Computed values

ScHCl (R-3m), electron transport by r²SCAN+SOC (remark: The undoped crystal's own electrons and holes change the coefficient by 10 μV/K or more up to 10²¹ per cm³ at 300 K, up to 10²¹ at 600 K and up to 10²¹ at 900 K, and the second set's often at heavier doping and lower temperature too. Those values hang on the overlap, and on giving electrons and holes the same relaxation time. r2SCAN can close a real gap. HSE06 gives these bands no gap) -> maximum power factor per unit relaxation time (PF/τ) at 300 K 4.6 ×10¹⁰ W/(m K² s), maximum power factor per unit relaxation time (PF/τ) at 600 K 11 ×10¹⁰ W/(m K² s), maximum power factor per unit relaxation time (PF/τ) at 900 K 16 ×10¹⁰ W/(m K² s)
HgCdO2 (R-3m), holes by HSE06+SOC -> maximum power factor per unit relaxation time (PF/τ) at 300 K 51 ×10¹⁰ W/(m K² s), maximum power factor per unit relaxation time (PF/τ) at 600 K 97 ×10¹⁰ W/(m K² s), maximum power factor per unit relaxation time (PF/τ) at 900 K 130 ×10¹⁰ W/(m K² s)
RbSH (P21/m), electron transport by HSE06+SOC -> maximum power factor per unit relaxation time (PF/τ) at 300 K 2.6 ×10¹⁰ W/(m K² s), maximum power factor per unit relaxation time (PF/τ) at 600 K 7.1 ×10¹⁰ W/(m K² s), maximum power factor per unit relaxation time (PF/τ) at 900 K 18 ×10¹⁰ W/(m K² s)
MgZnSeS (R3m), electron transport by r²SCAN+SOC -> maximum power factor per unit relaxation time (PF/τ) at 300 K 1.7 ×10¹⁰ W/(m K² s), maximum power factor per unit relaxation time (PF/τ) at 600 K 4.8 ×10¹⁰ W/(m K² s), maximum power factor per unit relaxation time (PF/τ) at 900 K 8.6 ×10¹⁰ W/(m K² s)
Ca2BN2F (Pnma), electrons by HSE06+SOC -> maximum power factor per unit relaxation time (PF/τ) at 300 K 8.8 ×10¹⁰ W/(m K² s), maximum power factor per unit relaxation time (PF/τ) at 600 K 28 ×10¹⁰ W/(m K² s), maximum power factor per unit relaxation time (PF/τ) at 900 K 46 ×10¹⁰ W/(m K² s)
K2AuP (Cmcm), p-type transport by r²SCAN+SOC (remark: The undoped crystal's own electrons and holes change the coefficient by 10 μV/K or more up to 10¹⁹ per cm³ at 900 K, and the second set's often at heavier doping and lower temperature too. Those values hang on the gap, and on giving electrons and holes the same relaxation time. r2SCAN usually makes a gap too narrow. HSE06 gives these bands a gap of 1.41 eV) -> maximum power factor per unit relaxation time (PF/τ) at 300 K 10 ×10¹⁰ W/(m K² s), maximum power factor per unit relaxation time (PF/τ) at 600 K 19 ×10¹⁰ W/(m K² s), maximum power factor per unit relaxation time (PF/τ) at 900 K 26 ×10¹⁰ W/(m K² s)
KInP2S7 (C2), p-type transport by r²SCAN+SOC -> maximum power factor per unit relaxation time (PF/τ) at 300 K 11 ×10¹⁰ W/(m K² s), maximum power factor per unit relaxation time (PF/τ) at 600 K 16 ×10¹⁰ W/(m K² s), maximum power factor per unit relaxation time (PF/τ) at 900 K 17 ×10¹⁰ W/(m K² s)
NaBS2O8 (P2/c), electron transport by HSE06+SOC -> maximum power factor per unit relaxation time (PF/τ) at 300 K 3.2 ×10¹⁰ W/(m K² s), maximum power factor per unit relaxation time (PF/τ) at 600 K 8.8 ×10¹⁰ W/(m K² s), maximum power factor per unit relaxation time (PF/τ) at 900 K 16 ×10¹⁰ W/(m K² s)